DFT results

CH3CH2CH2CH3* ⟶ CH3CH2CH2CH2* + H* at the Al-terminated (110) facet of γ-phase TiAl / r2SCAN+rVV10//rev-vdW-DF2 (remark: not checked against measurements; the slab's lower magnetic state isn't used) / reaction energy for separately adsorbed reactants and products: 0.22 eV
non-crystalline In-Ga oxide of metal composition In:Ga = 1:2, O atom (bonded to 3 Ga; 2.88 Å from the defect) at an O vacancy (charge +2; the missing O was bonded to 1 In and 2 Ga; nearest metals Ga at 2.1 Å, In at 2.1 Å, Ga at 2.2 Å, Ga at 2.6 Å and Ga at 3.4 Å) / HSE06 on r2SCAN geometries (remark: such values missed their lab check; a learned potential made the glass; includes a lasting rearrangement of the glass) / ¹⁷O quadrupole coupling constant (C_Q): 4.57 MHz
gas-phase reaction Ga(CF3)Cl2 → Ga(CF3)Cl + Cl / a collision-limit estimate on ωB97M-V//PBE0-D3(BJ) (remark: not checked against measurements) / log₁₀ of the upper-bound high-pressure-limit rate coefficient in s⁻¹ at 200 °C: -28.5 / log₁₀ of the upper-bound high-pressure-limit rate coefficient in s⁻¹ at 300 °C: -20.6 / log₁₀ of the upper-bound high-pressure-limit rate coefficient in s⁻¹ at 400 °C: -15.0
amorphous InGaZnO4, O atom (of those within 4 Å) whose 1s level changes most at an O vacancy (charge 0) / HSE06 on r2SCAN geometries (remark: such values missed their lab check; a learned potential made the glass; some sites may ionize in a larger cell; some sites include a lasting rearrangement of the glass) / absolute value of C_Q(¹⁷O), averaged over the 6 sites with 2 In + 1 Ga coordination: 4.44 MHz / size of the quadrupole coupling C_Q of ¹⁷O (mean over the 8 sites where it's bonded to 2 In, 1 Ga and 1 Zn): 3.13 MHz / absolute value of C_Q(¹⁷O), averaged over the 3 sites with 2 In + 2 Zn coordination: 2.71 MHz / absolute value of C_Q(¹⁷O), averaged over the 3 sites with 3 In + 1 Ga coordination: 2.66 MHz / absolute value of C_Q(¹⁷O), averaged over the 4 sites with 1 In + 2 Ga coordination: 5.31 MHz / size of the quadrupole coupling C_Q of ¹⁷O (mean over the 7 sites where it's bonded to 1 In, 1 Ga and 1 Zn): 4.89 MHz